According to PBEsol, ordered Sn0.25Si0.75O2 in Immm, No. 71 has an effective mass of electrons of 0.34 m_e.
According to LAK, Li2NbO6Ta in R3, No. 146 (remark: doubtful) has an effective mass of electrons of 1.36 m_e.
At the PBE level, Na3NbO8 in I-42m (-2% biaxial strain in the (001) plane) shows an effective mass of electrons of 1.28 m_e.
At the PBE level, cubic tungsten trioxide (-1.5% [001] uniaxial strain) (remark: doubtful) shows an effective mass of electrons of 0.24 m_e. When unstrained WO3 (P21/c) is measured, the electron mass is 0.9 m_e (298 K, approximate value).
According to rev-vdW-DF2, ordered Sn0.5Ge0.5Se in Pmc2_1, No. 26 (remark: doubtful: the k-points may have missed a band edge, or a crossing of bands) has an effective mass of electrons of 0.24 m_e.
According to LDA, Ga5N6Y in P-3m1, No. 164 has an effective mass of electrons of 0.24 m_e.
At the r2SCAN level, cubic lead titanate in Pm-3m, No. 221 (at 12 gigapascals) shows an effective mass of electrons of 0.67 m_e.
According to r²SCAN+D3(BJ), β-zirconium nitride chloride (-4.5% equibiaxial strain in (0001), other strain components zero) has an effective mass of electrons of 0.70 m_e.
At the LDA level, AgAlO2 in R3m shows an effective mass of electrons of 0.35 m_e.
According to r²SCAN+D3(BJ), Ca2F6Sr in I4/mmm, No. 139 has an effective mass of electrons of 0.60 m_e.
At the LDA level, AgCl2Na in P-3m1, No. 164 (-0.75% equibiaxial strain in (0001)) shows an effective mass of electrons of 0.37 m_e.
According to PBE, GaIn2O6Sc in R3, No. 146 has an effective mass of electrons of 0.28 m_e.
According to mBJ, ordered AlP0.5As0.5 in R3m, No. 160 has an effective mass of electrons of 0.37 m_e.
According to LDA, Cu2InO4Sc in P-3m1, No. 164 has an effective mass of electrons of 0.49 m_e.
At the r2SCAN level, AlGa2N3 in P3m1, No. 156 (+2% equibiaxial strain in (0001)) shows an effective mass of electrons of 0.21 m_e.
According to PBE+D3(BJ), Al2GaN3 in P3m1, No. 156 (+1.5% equibiaxial strain in (10-10), other strain components zero) has an effective mass of electrons of 0.24 m_e.
According to vdW-DF-C09, Ga4Al2P5Sb in Cm (+0.8% biaxial strain in the (010) plane) has an effective mass of electrons of 0.34 m_e.
According to r2SCAN, BaCl2F2Sr in Imma, No. 74 (uniaxially strained by +1.5% along [001], zero transverse strain) has an effective mass of electrons of 0.57 m_e.
At the PBE level, C5PbSi4 in R3m, No. 160 (+2.4% equibiaxial strain in (0001)) shows an effective mass of electrons of 0.31 m_e.
At the GFN1-xTB (tight binding) level, GeSi4C5 in I-4 (-3% uniaxial strain along [110]) shows an effective mass of electrons of 0.42 m_e.
According to r2SCAN, PbGe4Se3Te2 in R3m (+2.4% biaxial strain in the (0001) plane, other dimensions held) has an effective mass of electrons of 0.25 m_e.
At the LDA level, B5N6Sc in Cm, No. 8 (remark: doubtful) shows an effective mass of electrons of 1.16 m_e.
According to LDA, HgPbSe2 in Cm, No. 8 has an effective mass of electrons of 1.02 m_e.
According to PBEsol, GeHf2O6 in P-3m1, No. 164 (remark: doubtful) has an effective mass of electrons of 0.82 m_e.
According to r²SCAN+rVV10, O6PbSrTi2 in P4/mmm, No. 123 (remark: doubtful) has an effective mass of electrons of 0.66 m_e.
At the PBEsol level, half-Heusler NiSbSc (remark: doubtful: the gap is so narrow that the bands may be inverted) shows an effective mass of electrons of 0.80 m_e.
According to AM05, GeHfO8Si2 in Cm, No. 8 has an effective mass of electrons of 0.55 m_e.
According to AM05, Y3CF5 in P-62m has an effective mass of electrons of 0.47 m_e.
According to PBEsol, calcite lutetium borate (-1% equibiaxial strain in (0001)) has an effective mass of electrons of 0.48 m_e.
At the r2SCAN level, GaInO3 in P6_3/mmc, No. 194 shows an effective mass of electrons of 0.22 m_e.
At the PBEsol level, KLiO6Ta2 in R3, No. 146 (+1% [0001] uniaxial strain) shows an effective mass of electrons of 0.87 m_e.
According to r2SCAN, rubidium hydroxide in Cmcm, No. 63 (strained +4.5% in shear between [010] and [001]) has an effective mass of electrons of 0.45 m_e.